First-principles data

r2SCAN gives Th₂SbON (space group I4̄m2) an electron DOS mass mde of 0.86 m_e, an effective density of states at the conduction band edge at 300 K of 2e+19 cm^-3, an energy separation to the next conduction band of 0.09 eV, a mh of 0.33 m_e, a density-of-states mass md* for holes of 2.4 m_e and a 300 K effective density of valence-band states NV of 9.4e+19 cm^-3.

r2SCAN predicts that Sc₂TiCo₅Si₂ (scandium titanium cobalt silicide) (space group P4/mbm) has a Si 3p orbital occupancy per atom of 3.1 and an occupied Si 3p band centre relative to EF of -4.23 eV.

r²SCAN shifted to the HSE06 gap predicts that FrH2AsO4 (space group Fdd2) has a photon energy at which the direct absorption coefficient reaches 1 μm⁻¹ of 6.17 eV, a computed absorption onset energy minus bandgap of 0.38 eV, a photon energy at which the direct absorption coefficient reaches 10 μm⁻¹ of 7.08 eV, an absorption coefficient at 589 nm from direct transitions of 0.00 per μm and a maximum theoretical PV efficiency for a 0.5-micrometer-thick absorber (direct absorption only) of 0.0 %.

r2SCAN gives Sc₆MnZn₅ intermetallic (space group Immm) a μ_Mn of 4.05 μB.

r²SCAN+U+rVV10 gives RbTl₂CrCl₆ (rubidium thallium chromium chloride) (space group P2₁/c) a net magnetization of 0.12 T.

r²SCAN+U gives ZnCrB₂O₆ (space group R3̄) a shortest B–O distance of 1.38 Å, a shortest Cr–O distance of 1.92 Å and a shortest Zn–O distance of 2.11 Å.

r2SCAN gives CuSi (copper silicide) (space group Immm) (remark: metallic, and in good metals electrons carry most of the heat) an electronic thermal conductivity κe at 300 K estimated using the Wiedemann-Franz law of 98 W/(m K), a bulk modulus divided by modulus of rigidity of 2.19, a longitudinal acoustic velocity of 6.04 km s⁻¹, a shear-wave speed cs of 3.22 km s⁻¹, an average elastic wave velocity vm of 3.59 km s⁻¹, a Debye temperature θD of 446 K and a glass limit of κ_lat of 1.2 W/(m K).

r²SCAN+rVV10 gives C₁₇H₁₃AgClN₃O₄S (space group P1̄) an avg. Bader vol. (Cl) of 27.6 Å³.

r2SCAN predicts that LaFe₃Al₉ intermetallic (space group C2/m) has a mean Bader charge on lanthanum atoms of 1.25 e, a mean Bader charge on iron atoms of -1.71 e and a mean Bader charge on aluminum atoms of 0.43 e.

r²SCAN+U predicts that K₂SrMnF₆ (potassium strontium manganese fluoride) (space group P2₁/c) has a shortest Mn–F distance of 2.12 Å, a shortest Sr–F distance of 2.39 Å and a shortest K–F distance of 2.64 Å.

r2SCAN gives Y₆PdAg₅ intermetallic (space group Cmmm) (remark: metallic, and in good metals electrons carry most of the heat) a bulk modulus divided by modulus of rigidity of 2.55, a longitudinal acoustic velocity of 4.07 km s⁻¹, a shear-wave speed cs of 2.06 km s⁻¹, an average elastic wave velocity vm of 2.31 km s⁻¹, a Debye temperature θD of 241 K and a glass limit of κ_lat of 0.56 W/(m K).

r2SCAN predicts that BaSr₂Cu₂ intermetallic (space group P4/mbm) has a B0 of 21 GPa.

r²SCAN+U gives Rb₂CuNiCl₆ (rubidium copper nickel chloride) (space group I4/mmm) an electron DOS mass mde of 9.5 m_e, an effective density of states at the conduction band edge at 300 K of 7.4e+20 cm^-3, an energy offset of the next same-spin conduction band of 1.24 eV, a mh of 0.96 m_e, a density-of-states mass md* for holes of 2.9 m_e and a 300 K effective density of valence-band states NV of 1.2e+20 cm^-3.

r²SCAN+rVV10 gives C₁₂H₁₀CdCl₂N₂O₆ (space group P2₁/c) an electron effective mass along a of 3.8 m_e, a me* along b of 4.3 m_e and an electron effective mass perpendicular to the ab plane of 28 m_e.

r2SCAN predicts that Zr₃Pt₂AuZn₃ intermetallic (space group P6̄2m) has a Zn 3d orbital occupancy per atom of 9.9 and an occupied Zn 3d band centre relative to EF of -7.38 eV.

r2SCAN gives K₂Sr₂PuO₆ (potassium strontium plutonium oxide) (space group C2/m) an average electron effective mass of 18.00 m_e.

r2SCAN gives Sr₂Mg₃Ga₂ intermetallic (space group C2/m) an absorptive part of the interband relative permittivity at 0.5 eV of 62, an absorptive part of the interband relative permittivity at 0.75 eV of 38, an absorptive part of the interband relative permittivity at 1 eV of 35, an absorptive part of the interband relative permittivity at 1.25 eV of 29, an absorptive part of the interband relative permittivity at 1.5 eV of 22 and an absorptive part of the interband relative permittivity at 2 eV of 12.

r2SCAN gives Hf₃O₃N₂ (space group Cmcm) a Hf 5d orbital occupancy per atom of 1.8, an occupied Hf 5d band center relative to the valence band maximum of -3.44 eV, an O 2p orbital occupancy per atom of 4.9, an occupied O 2p band center relative to the valence band maximum of -3.51 eV, a N 2p orbital occupancy per atom of 4.2 and an occupied N 2p band center relative to the valence band maximum of -1.81 eV.

r2SCAN gives Pt5Ga3 (space group Pbam) a Pt 5d projected DOS at the Fermi level (states/eV per Pt atom) of 0.26, a Ga 4s projected DOS at the Fermi level (states/eV per Ga atom) of 0.037 and a Ga 4p projected DOS at the Fermi level (states/eV per Ga atom) of 0.21.

r2SCAN gives La5RhAg4 (space group P4/mmm) an avg. Im ε_inter for λ from 800 to 2500 nm of 28.

r2SCAN gives Ba₃LaRh₂O₉ (barium lanthanum rhodium oxide) (space group P3̄m1) a Fermi-level density of states of 0.33 per eV per atom.

r2SCAN predicts that NbNiRuZn (space group I-4m2) has a Vzz at the Nb nucleus of -0.18 ×10²¹ V/m², a η of the EFG at Nb of 0.00, a magnitude of CQ(Nb) of 1.42 MHz, a highest Nb NQR frequency of 0.236 MHz, a Vzz at the Ni nucleus of -0.25 ×10²¹ V/m² and a η of the EFG at Ni of 0.00.

r2SCAN predicts that BaPt₂In₅ intermetallic (space group Immm) has a V/N of 24 A^3/atom.

r2SCAN predicts that La₄CoPd intermetallic (space group C2/c) has a net magnetization of 0.040 T and a degree of spin polarisation at the Fermi energy of 2 %.

r2SCAN gives Sc4AsTe3 (space group I4/mmm) a CIELAB lightness L* of 58, a color coordinate a* of -4, a CIELAB b* of -7 and a CIE 1976 a,b chroma of 8.

r²SCAN+U predicts that double perovskite MnNiSm₂O₆ has a shortest Mn–O distance of 1.90 Å, a shortest Ni–O distance of 2.03 Å and a shortest Sm–O distance of 2.31 Å.

r²SCAN+rVV10 shifted to the HSE06 gap gives Ag2HgBr3Cl (space group Cm) a computed absorption onset energy minus bandgap of 0.66 eV, a photon energy at which the direct absorption coefficient reaches 10 μm⁻¹ of 3.07 eV, an absorption coefficient at 589 nm from direct transitions of 0.15 per μm and a maximum theoretical PV efficiency for a 0.5-micrometer-thick absorber (direct absorption only) of 10.9 %.

r²SCAN+rVV10 predicts that Cd(NH3)2S (space group C2/c) has an energy offset between the first and second valence bands of 0.00 eV.

r2SCAN predicts that NbAsO₄ (space group Pnna) has an electron effective mass along a of 1.2 m_e, an electron m* (∥ c) of 1.3 m_e and a me* along b of 1.6 m_e.

r²SCAN+rVV10 gives NbKOBr₂Cl₂ (space group C2) a Br 4p orbital occupancy per atom of 5.3, an occupied Br 4p band center relative to the valence band maximum of -1.14 eV, a Cl 3p orbital occupancy per atom of 5.4 and an occupied Cl 3p band center relative to the valence band maximum of -1.89 eV.

r²SCAN+U predicts that CoMn2TiO6 (space group R3) has a magnetic moment of 0.5 μ_B/atom.

r²SCAN+rVV10 gives HfHCl3 (space group Ima2) an energy offset between the first and second valence bands of 0.00 eV.